Computed values

Compound	Space group	Case	Method	Remark	Result
pristine monoclinic HfO₂(1̄11)	-	surface O atom (bonded to 2 Hf, and to Al of the adsorbate; level with the adsorbate-free surface's top heavy atom) beside intact adsorbed AlMe2(OiPr), θ = 0.76 nm⁻²	r²SCAN ΔSCF on r²SCAN+rVV10 geometries	its lab check passed, but had no case like this	core-level O 1s binding energy (from the vacuum level of the adsorbate-free surface, calibrated to one measured line) 535.35 eV; core-level O 1s binding-energy shift (relative to the substrate's own line) -0.14 eV; initial-state part of the O 1s shift (relative to the substrate's own line) -0.61 eV; final-state (screening) part of the O 1s shift (relative to the substrate's own line) 0.47 eV
β-Si3N4	P63/m	Rh on Si's site, charge -1, spin 1, about C1 symmetry, nucleus: Rh with 4 N at 1.91 to 2.05 Å, part of the defect and with the most spin	r²SCAN on HSE06 geometries	-	net spin on the atom (in its Voronoi cell) 1.221 electrons
Zn2SnO4 (P4122) with Ti on 25% of the Sn sites (3.1×10²¹ cm⁻³)	-	periodic array of neutral dopants, at the undoped r2SCAN lattice, no spin-orbit coupling	HSE06 on r²SCAN geometries	not checked against measurements	band velocity relative to the undoped band's (corrected for the array's band folding, conduction band, at the level that one electron per dopant would reach) 0.83; spectral weight kept by the unfolded band (conduction band, at the level that one electron per dopant would reach) 66 %; share of the band on Ti (conduction band, at the level that one electron per dopant would reach) 19 %; share of the band on the replaced atom before doping (conduction band, at the level that one electron per dopant would reach) 6.1 %
elementary step SiH₃SiH₂SiH₂* → SiH₂SiH₂* + SiH₃* on CoSi₂(110) with mixed Co/Si termination	-	-	harmonic transition-state theory on r²SCAN+rVV10//rev-vdW-DF2	the same calculation in rev-vdW-DF2 missed its lab check on barriers; a bond is so stretched that an adsorbate may be little more than its pieces; the barrier may be far too high, as the path may not begin at the reactant's lowest pose; no saddle, as the path falls straight to the products	log10 of the forward rate constant in s⁻¹ (200 °C) 7.4; log10 of the forward rate constant in s⁻¹ (300 °C) 8.3; log10 of the forward rate constant in s⁻¹ (400 °C) 8.9
aqueous conversion of [Hf(C5H7O2)2(H2O)4]²⁺ (square antiprismatic, singlet, ligand bound by 4 carbonyl O) to [Hf(C5H7O2)2(H2O)3]²⁺ (capped trigonal prismatic, singlet, ligand bound by 4 carbonyl O)	-	balanced by liquid water; ligand, in any protonation state: acetylacetonate	ωB97M-V/SMD//B3LYP-D4 with no outer waters	not checked against measurements	standard Gibbs energy change at 25 °C 5.7 kJ/mol
alpha-Ga2O3	R-3c	vacancy on O's site, charge +2	r²SCAN + T-matrix	not checked against measurements; the defect's scattering is probably a little low; a charged defect's resonance can depend on the cell's size; the change in the bonds probably reaches beyond the atoms calculated; a lower structure may have been missed; this charge state may not be the stable one	lowest resonant phonon-scattering frequency (sharp or broad, from the scattering phase shifts) 7.5 THz
H-covered Ge(111) with one adatom bound to each topmost Ge	-	etch step (*Ge)SiH2Cl + H2O(g) → *GeH + SiH2Cl(OH)(g) (H2O breaking the last Si-Ge back bond), computational cell spanning 1.25 nm² in the surface plane	r²SCAN+rVV10	-	Si-O distance at the transition state (a bond that the reaction forms) 1.80 Å; Ge-H distance at the transition state (a bond that the reaction forms) 2.27 Å; O-H distance at the transition state (a bond that the reaction breaks) 1.01 Å; Si-Ge distance at the transition state (a bond that the reaction breaks) 2.99 Å
rutile titanium(IV) oxide	-	Os_Ti, charge +3, spin 1/2, about D2h symmetry, nucleus: O with 3 Ti at 1.85 to 2.00 Å, 4.61 Å from the atom with the most spin, mean of 4 alike	r²SCAN on HSE06 geometries	-	quadrupole coupling eQVzz/h of ¹⁷O 1.38 MHz; net spin on the atom (in its Voronoi cell) 0.002 electrons
amorphous In-Ga-Zn oxide (In:Ga:Zn = 2:3:1)	-	In atom (neighbours O at 2.06, 2.07, 2.07, 2.09 and 2.43 Å; nearest metal Ga at 2.94 Å; 2.76 Å from the defect) at interstitial H (charge +1; as a hydroxyl; nearest metals In at 2.5 Å, In at 2.6 Å, In at 2.8 Å, In at 2.9 Å and Ga at 3.1 Å)	r²SCAN ΔSCF	not checked against measurements; a learned potential made the glass; without the cell's charged background, about 0.2 eV higher per unit of positive charge	core-level In 3d binding-energy shift (relative to its element's mean in the defect-free film) 0.15 eV
second transition state of aqueous H₃PO₄ etching of the Si–O bond in Si(CH₃)(OH)₂–OSiH₃ (cluster model of low-k SiCOH)	-	2 further explicit waters, etchant at 1 mol/L, associative path; at this point: Si-O breaks and 3 H transfers	B3LYP-D4/C-PCM	-	Si-O distance (bond to the leaving group) 1.931 Å; magnitude of the imaginary frequency 457 cm-1
Si0.5Ge0.5(100)-(2×1), with one H on each dimer atom	-	band of the Hf-N stretch of N bonded to two C and Hf (mixed with the rock of CH3 bonded to C; 2 modes per cell) at the reacting site after the step Si-H* + Hf(NEtMe)4 → Si-Hf(NEtMe)3* + HNEtMe, 1.2 nm² cell	PBEsol	not checked against measurements; one random arrangement of the alloy; the product may have lower forms	infrared intensity (per cell, field normal to the surface) 1.6 km/mol
wurtzite GaN	P63mc	Mn on Ga's site next to Sc on Ga's site, charge +2, spin 1, about Cs symmetry, nucleus: Ga with 4 N at 1.92 to 2.08 Å, 3.19 Å from the atom with the most spin	r²SCAN on HSE06 geometries	the isotropic part lacks core polarization; in a test radical the isotropic part was over 25% off the all-electron value	isotropic ⁶⁹Ga hyperfine coupling a 25.2 MHz; axial ⁶⁹Ga hyperfine coupling b (A∥ = a + 2b) 2.07 MHz